formula; symmetry; case; functional; remark; result
Sr₂PbTiO₆; P4/mmm; -; SevenNet-l3i5 (machine-learned potential); -; softest optical mode frequency at q = 0 (negative if unstable) -286.1 1/cm
TiSnS₄; P-3m1; -; PET-MAD-S 1.6+D3(BJ) (machine-learned potential); -; softest optical mode frequency at q = 0 (negative if unstable) 32.56 1/cm
Cu2GaN2I; I-4m2; -; SevenNet-l3i5 (machine-learned potential); -; softest optical mode frequency at q = 0 (negative if unstable) 73.90 1/cm
In₂PAs; P-4m2; +4.5% shear strain between [001] and [100]; DFT (PBE); -; softest optical mode frequency at q = 0 (negative if unstable) 56.34 1/cm
KMnH3; Pm-3m; -; DFT (LDA); -; softest optical mode frequency at q = 0 (negative if unstable) 201.9 1/cm
Pt₂PdIrSi₄; Pm; -; PET-OMat-S (machine-learned potential); -; softest optical mode frequency at q = 0 (negative if unstable) 49.95 1/cm
AgAl; P-6m2; +0.8% uniaxial strain along [0001]; SevenNet-0 (machine-learned potential); -; softest optical mode frequency at q = 0 (negative if unstable) 107.7 1/cm
B3P2As; I-4m2; -0.5% uniaxial strain along [100]; DFT (PBEsol); -; softest optical mode frequency at q = 0 (negative if unstable) 208.6 1/cm
BaFe2ZrO6; P4/mmm; -; PET-OMat-S (machine-learned potential); -; softest optical mode frequency at q = 0 (negative if unstable) -271.3 1/cm
pyrite-type zinc disulfide; -; -; PET-MAD-S 1.6 (machine-learned potential); -; softest optical mode frequency at q = 0 (negative if unstable) 78.70 1/cm
Pb₂SSe; P4/mmm; +3% uniaxial strain along [001]; TPSS; -; softest optical mode frequency at q = 0 (negative if unstable) -60.14 1/cm
gallium (Ga); Cmce; at 8 GPa; PET-OMat-S (machine-learned potential); -; softest optical mode frequency at q = 0 (negative if unstable) 83.71 1/cm
GeSi₄C₅; R3m; -; PET-OMAD-S (machine-learned potential); -; softest optical mode frequency at q = 0 (negative if unstable) 126.2 1/cm
Ba₂SnZrO₆; P4/mmm; -; MACE-MPA-0 (machine-learned potential); -; softest optical mode frequency at q = 0 (negative if unstable) 79.59 1/cm
rhombohedral Ni3Se2; R32; -1.5% biaxial strain in the (0001) plane, other dimensions held; DFT (PBEsol); -; softest optical mode frequency at q = 0 (negative if unstable) 162.4 1/cm
GeSi₃; R3m; -; DFT (r2SCAN); -; softest optical mode frequency at q = 0 (negative if unstable) 100.8 1/cm
Cs2CuInCl6; P-3m1; -; DFT (PBEsol); doubtful; softest optical mode frequency at q = 0 (negative if unstable) -28.03 1/cm
SiCu₃; Pm-3m; -; MACE-MPA-0 (machine-learned potential); -; softest optical mode frequency at q = 0 (negative if unstable) 131.1 1/cm
HfSSe; P3m1; +4.5% shear strain between [1-100] and [11-20]; PET-MAD-S 1.6+D3(BJ) (machine-learned potential); -; softest optical mode frequency at q = 0 (negative if unstable) 118.4 1/cm
Li₂HfWO₆; C2; -; CHGNet 0.3.0 (machine-learned potential); -; softest optical mode frequency at q = 0 (negative if unstable) 67.87 1/cm
Al₃P₂As; Imm2; -; DFT (PBEsol); -; "softest optical mode frequency at q = 0 (negative if unstable) 106.2 1/cm; average electronic part of the relative permittivity 8.696; n_avg (long-wavelength limit, mean over directions) 2.949"
Y₅Si₃B; P6₃/mcm; -; PET-MAD-S 1.6 (machine-learned potential); -; softest optical mode frequency at q = 0 (negative if unstable) -33.57 1/cm
LaScInN₃; Imm2; -; DFT (PBEsol); -; softest optical mode frequency at q = 0 (negative if unstable) 98.95 1/cm
Zn₆SeS₂Te₃; P31m; +1.6% biaxial strain in the (0001) plane, other dimensions held; Stillinger-Weber (force field); -; softest optical mode frequency at q = 0 (negative if unstable) 80.67 1/cm
chalcopyrite cadmium germanium arsenide; -; +1.5% biaxial strain in the (001) plane, other dimensions held; DFT (PBEsol); -; softest optical mode frequency at q = 0 (negative if unstable) 45.18 1/cm
In₃Ga₂AlN₆; P3m1; -; PET-OMat-S+D3(BJ) (machine-learned potential); -; softest optical mode frequency at q = 0 (negative if unstable) 51.41 1/cm
tantalum disulfide (TaS₂); -; atomically thin sheet; SevenNet-0 (machine-learned potential); -; softest optical mode frequency at q = 0 (negative if unstable) 125.6 1/cm
Pt₂ZnSn; F-43m; at 4 GPa; DFT (PBEsol); -; softest optical mode frequency at q = 0 (negative if unstable) 101.9 1/cm
ReMoO₆; P6/mmm; -; PET-OMat-S (machine-learned potential); -; softest optical mode frequency at q = 0 (negative if unstable) -136.7 1/cm
NaBiZr₂O₆; R3; -; MACE-MPA-0 (machine-learned potential); -; softest optical mode frequency at q = 0 (negative if unstable) 108.0 1/cm
SbB₂N₃; P6₃/mcm; -; DFT (LDA); -; softest optical mode frequency at q = 0 (negative if unstable) -134.8 1/cm
MgAgSb; F-43m; +2.4% biaxial strain in the (001) plane; DFT (PBEsol); -; softest optical mode frequency at q = 0 (negative if unstable) 128.7 1/cm